* CsLiPtSe3 [P2_1/m]: vdW-DF-cx formation energy -0.78 eV/atom
* Cu2PdCl6 [C2/m]: r²SCAN+rVV10 formation energy -0.75 eV/atom
* LiBeAs [P4/nmm]: HSEsol formation energy -0.59 eV/atom
* CeMgGa [P-62m]: r2SCAN formation energy -0.49 eV/atom
* InHfTaO6 [P312]: HSE06 formation energy -2.69 eV/atom
* Sm2RhPd3In2 [Pn-3m]: PBE formation energy -0.71 eV/atom
* GdBe2 [Fd-3m]: PBE formation energy 0.11 eV/atom
* Ba2SbCl [Pnma]: r2SCAN formation energy -1.91 eV/atom
* Sc2NiRh5B2 [P4/mbm]: r2SCAN formation energy -0.75 eV/atom
* Rb5Pd2Cl9 [P2/m]: r²SCAN+rVV10 formation energy -1.68 eV/atom
* CsK2Zn3Sb3 [P6_3/mcm]: r²SCAN+rVV10 formation energy -0.48 eV/atom
* Sr2BiOsO6 [C2/m]: r2SCAN formation energy -2.03 eV/atom
* BaCdS2 [I-42d]: HSEsol formation energy -1.45 eV/atom
* LaMo6Se6S2 [R-3]: PBE formation energy -0.83 eV/atom
* Ba3Pt3F16 [P-1]: r2SCAN formation energy -2.67 eV/atom
* Lu2Cr2O7 [C2/m]: r²SCAN+U formation energy -2.87 eV/atom